{"compound": "methylated amorphous SiO2 (a model of SiOCH), with 2.8 Si-CH3 and 1.4 OH per nm²", "system": "reaction OH* + Hacac → acac* + H2O (Hacac = acetylacetone (enol)), 1.45 nm² cell, gas at 10 Pa", "method": "transition-state theory on rev-vdW-DF2//r²SCAN+rVV10", "remark": "this method missed its lab check on sticking probabilities; a higher saddle may lie on the way; a lower path may exist; one patch of a glass that a learned potential made; the slab may have a lower form", "Arrhenius activation energy of the reaction from the adsorbed state (250 °C) [eV]": 1.37, "log10 of the rate constant of the reaction from the adsorbed state in s⁻¹ (250 °C)": -1.1, "log10 of the reverse rate constant in s⁻¹ (250 °C)": 8.4, "log10 of the reaction probability per collision (250 °C)": -12.1}
{"compound": "a-Si3N4 with an areal density of 4.3 per nm² for NH2 and 4.3 per nm² for NH", "system": "reaction [C5H7O2]* + Ru(dmbd)(CO)3 → [C5H7O2]Ru(dmbd)(CO)2* + CO (Ru(dmbd)(CO)3 = tricarbonyl(2,3-dimethylbutadiene)ruthenium) at a full inhibitor layer of acetylacetone (enol) (bound by Hacac + NH2* → C5H7O2* + NH3; 3.4 per nm²), 10 Pa gas pressure, 1.16 nm² cell", "method": "transition-state theory on r²SCAN+rVV10", "remark": "not checked against measurements; an unconfirmed saddle; its edge-sharing tetrahedra may be unusually reactive; one patch of a glass that a learned potential made; the slab has a lower form; with estimated vibrations", "Arrhenius activation energy of the reaction from the adsorbed state (250 °C) [eV]": 1.57, "log10 of the prefactor of the reaction from the adsorbed state in s⁻¹ (250 °C)": 14.2, "log10 of the rate constant of the reaction from the adsorbed state in s⁻¹ (250 °C)": -0.9, "log10 of the reverse rate constant in s⁻¹ (250 °C)": 8.0, "log10 of the reaction probability per collision (250 °C)": -14.8}
{"compound": "bare W(110)", "system": "reaction Mo(CO)6 → Mo(CO)5* + CO* at a full inhibitor layer of octylphosphonic acid (bound by OctPO3H2 → PC8H18O3* + ½ H2; 5.4 per nm²), less one molecule per cell,, 1.48 nm² cell, gas at 10 Pa", "method": "transition-state theory on r²SCAN+rVV10", "remark": "not checked against measurements; from a constrained structure, not a true saddle; the inhibitors move aside, over an unknown barrier; the reference layer relaxed to a lower form; the top may be a constrained point on the way into the layer; with estimated vibrations", "Arrhenius activation energy of the reaction from the adsorbed state (250 °C) [eV]": 4.15, "log10 of the prefactor of the reaction from the adsorbed state in s⁻¹ (250 °C)": 12.1, "log10 of the rate constant of the reaction from the adsorbed state in s⁻¹ (250 °C)": -27.9, "log10 of the reaction probability per collision (250 °C)": -40.2}
{"compound": "clean ruthenium (0001) surface", "system": "reaction Et2S → C4H9S* + H* (by C-H scission; Et2S = diethyl sulfide), 10 Pa gas pressure, 1.01 nm² cell", "method": "transition-state theory on r²SCAN+rVV10", "remark": "this method missed its lab check on sticking probabilities", "Arrhenius activation energy of the reaction from the adsorbed state (250 °C) [eV]": 0.39, "log10 of the prefactor of the reaction from the adsorbed state in s⁻¹ (250 °C)": 12.9, "log10 of the rate constant of the reaction from the adsorbed state in s⁻¹ (250 °C)": 9.2, "log10 of the reverse rate constant in s⁻¹ (250 °C)": 4.9, "log10 of the reaction probability per collision (250 °C)": 0.0}
{"compound": "non-crystalline Al2O3 with 7.2 surface OH groups per square nanometer", "system": "reaction O-H* + Mo(MeCp)(CO)2(NO) → O-Mo(CO)2(NO)* + MeCpH (Mo(MeCp)(CO)2(NO) = dicarbonyl(methylcyclopentadienyl)(nitrosyl)molybdenum), 10 Pa gas pressure, 1.11 nm² cell", "method": "transition-state theory on r²SCAN+rVV10", "remark": "this method missed its lab check on sticking probabilities; a higher saddle may lie on the way; crowded by its periodic images; one patch of a glass that a learned potential made; the slab has a lower form; with estimated vibrations", "Arrhenius activation energy of the reaction from the adsorbed state (250 °C) [eV]": 1.17, "log10 of the prefactor of the reaction from the adsorbed state in s⁻¹ (250 °C)": 12.3, "log10 of the rate constant of the reaction from the adsorbed state in s⁻¹ (250 °C)": 1.1, "log10 of the reverse rate constant in s⁻¹ (250 °C)": 10.8, "log10 of the reaction probability per collision (250 °C)": -8.9}
{"compound": "hydroxylated m-ZrO2(-111), bridging OH coverage 4.5 nm⁻²", "system": "reaction O-H* + Hf(MeCp)2Me2 → O-Hf(MeCp)2Me* + CH4 (Hf(MeCp)2Me2 = dimethylbis(methylcyclopentadienyl)hafnium), 10 Pa gas pressure, 1.33 nm² cell", "method": "transition-state theory on optB88-vdW//r²SCAN+rVV10", "remark": "r2SCAN+rVV10 missed its lab check on sticking probabilities; a lower path may exist", "Arrhenius activation energy of the reaction from the adsorbed state (250 °C) [eV]": 0.43, "log10 of the rate constant of the reaction from the adsorbed state in s⁻¹ (250 °C)": 7.5, "log10 of the reverse rate constant in s⁻¹ (250 °C)": -9.6, "log10 of the reaction probability per collision (250 °C)": -0.2}
{"compound": "clean molybdenum (110) surface", "system": "reaction Mo(cht)(CO)3 → Mo(cht)(CO)3* (between the inhibitors; Mo(cht)(CO)3 = tricarbonyl(cycloheptatriene)molybdenum) at a full inhibitor layer of (dimethylamino)trimethylsilane (bound by SiMe3(NMe2) → SiC5H14N* + ½ H2; 2.0 per nm²), 10 Pa gas pressure, 1.54 nm² cell", "method": "transition-state theory on rev-vdW-DF2//r²SCAN+rVV10", "remark": "not checked against measurements; from a constrained structure, not a true saddle; the inhibitors move aside, over an unknown barrier; the top may be a constrained point on the way into the layer; with estimated vibrations", "Arrhenius activation energy of the reaction from the adsorbed state (250 °C) [eV]": 0.44, "log10 of the rate constant of the reaction from the adsorbed state in s⁻¹ (250 °C)": 5.8, "log10 of the reverse rate constant in s⁻¹ (250 °C)": -27.7, "log10 of the reaction probability per collision (250 °C)": -8.4}
{"compound": "non-crystalline HfO2 with 6.7 surface OH groups per square nanometer", "system": "reaction O-H* + HfCp2Cl2 → O-Hf(C5H5)2Cl* + HCl (HfCp2Cl2 = dichlorobis(cyclopentadienyl)hafnium), 10 Pa gas pressure, 1.19 nm² cell", "method": "transition-state theory on optB88-vdW//r²SCAN+rVV10", "remark": "r2SCAN+rVV10 missed its lab check on sticking probabilities; one patch of a glass that a learned potential made", "Arrhenius activation energy of the reaction from the adsorbed state (250 °C) [eV]": 0.73, "log10 of the rate constant of the reaction from the adsorbed state in s⁻¹ (250 °C)": 6.3, "log10 of the reverse rate constant in s⁻¹ (250 °C)": 11.2, "log10 of the reaction probability per collision (250 °C)": 0.0}
{"compound": "bare TiN(100)", "system": "reaction [C4H10N]* + Ru(tmm)(CO)3 → [C4H10N]Ru(tmm)(CO)2* + CO (Ru(tmm)(CO)3 = tricarbonyl(trimethylenemethane)ruthenium) at a full inhibitor layer of butylamine (bound by BuNH2 → C4H10N* + ½ H2; 5.6 per nm²), less one molecule per cell,, 1.78 nm² cell, gas at 10 Pa", "method": "transition-state theory on rev-vdW-DF2//r²SCAN+rVV10", "remark": "not checked against measurements; a higher saddle may lie on the way; a spectator ligand has slipped on or left its metal; an unconfirmed saddle; its electronic state is in doubt; with estimated vibrations", "Arrhenius activation energy of the reaction from the adsorbed state (250 °C) [eV]": 2.52, "log10 of the rate constant of the reaction from the adsorbed state in s⁻¹ (250 °C)": -13.3}
{"compound": "amorphous TiO2 with 4.1 OH per nm²", "system": "reaction Ru(tmm)(CO)3 → Ru(tmm)(CO)2* + CO (Ru(tmm)(CO)3 = tricarbonyl(trimethylenemethane)ruthenium) at a full inhibitor layer of acetic acid (bound by AcOH + OH* → C2H3O2* + H2O; 4.1 per nm²), 1.46 nm² cell, gas at 10 Pa", "method": "transition-state theory on rev-vdW-DF2//r²SCAN+rVV10", "remark": "not checked against measurements; an unconfirmed saddle; one patch of a glass that a learned potential made; with estimated vibrations", "Arrhenius activation energy of the reaction from the adsorbed state (250 °C) [eV]": 1.93, "log10 of the rate constant of the reaction from the adsorbed state in s⁻¹ (250 °C)": -5.8, "log10 of the reverse rate constant in s⁻¹ (250 °C)": 8.6, "log10 of the reaction probability per collision (250 °C)": -17.9}
{"compound": "native oxide of tungsten, modeled as amorphous WO3 with 4.1 OH per nm²", "system": "reaction O-H* + Ru(tmm)(CO)3 → O-Ru(CO)3(tmm·H)* (Ru(tmm)(CO)3 = tricarbonyl(trimethylenemethane)ruthenium) at a full inhibitor layer of butylphosphonic acid (bound by BuPO3H2 + OH* → PC4H10O3* + H2O; 1.4 per nm²), less one molecule per cell,, 10 Pa gas pressure, 1.46 nm² cell", "method": "transition-state theory on optB88-vdW//r²SCAN+rVV10", "remark": "not checked against measurements; from a constrained structure, not a true saddle; one patch of a glass that a learned potential made; with estimated vibrations", "Arrhenius activation energy of the reaction from the adsorbed state (250 °C) [eV]": 0.56, "log10 of the rate constant of the reaction from the adsorbed state in s⁻¹ (250 °C)": 7.6, "log10 of the reverse rate constant in s⁻¹ (250 °C)": 2.1, "log10 of the forward rate per site in s⁻¹, ignoring the reverse reaction (250 °C)": 1.9}
{"compound": "amorphous Ta2O5 with 4.7 OH per nm²", "system": "reaction C3H9OSi* + H2O → C3H10OSi + OH* at a full inhibitor layer of (dimethylamino)trimethylsilane (bound by SiMe3(NMe2) + H* → SiC3H9* + C2H7N; 3.9 per nm²), 1.27 nm² cell, gas at 10 Pa", "method": "transition-state theory on optB88-vdW//r²SCAN+rVV10", "remark": "r2SCAN+rVV10 missed its lab check on layers' densities and losses; one patch of a glass that a learned potential made; the slab has a lower form", "Arrhenius activation energy of the reaction from the adsorbed state (250 °C) [eV]": 0.75, "log10 of the rate constant of the reaction from the adsorbed state in s⁻¹ (250 °C)": 6.1, "log10 of the reverse rate constant in s⁻¹ (250 °C)": 8.8, "Arrhenius activation energy of desorption of the gaseous product (250 °C) [eV]": 1.04, "log10 of the rate constant of desorption of the gaseous product in s⁻¹ (250 °C)": 9.6, "log10 of the reaction probability per collision (250 °C)": -4.4}